First-principles data

m-HfO₂, interstitial Ta atom, net magnetization 0 μB (q = +3), 1 μB (q = +2)
functional: HSE06
remark: the spin is unsure; a lower electronic state was found; such energies were too low in their lab check
vertical emission energy for radiative capture of an electron by the defect in charge state +3: 1.39 eV
E_opt (vertical), electron photoionization to the conduction band from charge +2: 3.26 eV